Calculated properties

| formula | system | theory | remark | result |
|---|---|---|---|---|
| dehydrated amorphous SiO₂ with strained, exposed Si sites and 1.4 free OH/nm² | N atom (bonded to 2 C and Hf, and to Si of the surface) of intact adsorbed Hf(NEtMe)4, at a coverage of 0.69/nm² | r2SCAN on r2SCAN+rVV10 geometries | one small patch, and a learned potential made the glass; the surface is metastable, as it has a lower form; at best metastable, as a reacted form is lower | ground-state QTAIM charge of N -1.45 e; Bader charge of N with the core hole (hole charge included) -1.29 e; adsorbate's uptake of Bader electrons in response to core ionisation (overstates the charge transfer) 0.16 |
| an extra Al atom in amorphous SiOₓ with x = 1.75 | charge +1, Fermi level at mid-gap, mean over cells' lowest sites | DD-PBE0 on r2SCAN geometries | not checked against measurements; the glass is a bond-switching model | E_sol vs. isolated Al atom -1.95 eV |
| reaction Ir(MeCp)(cod)(g) + 14 HCOOH(g) → Ir(s) + 28 CO(g) + 47/2 H2(g) | cod: 1,5-cyclooctadiene | ωB97M(2) with measured sublimation enthalpies | the same calculation in ωB97M-V missed its lab check | change in enthalpy on reaction, ΔH, at 298 K 22.25 eV |
| a-InGaZnO₄ (low density, 5.53 g/cc) | O atom (bonded to 1 In, 2 Ga and 1 Zn; 3.83 Å from the defect) at interstitial H (charge +1; as a hydroxyl; nearest metals In at 2.6 Å, In at 2.6 Å, Zn at 2.8 Å, Ga at 3.0 Å and Ga at 3.0 Å) | r²SCAN | such values missed their lab check; a learned potential made the glass | oxygen-17 quadrupolar coupling C_Q -1.20 MHz; asymmetry ηQ of the quadrupole coupling tensor 0.41 |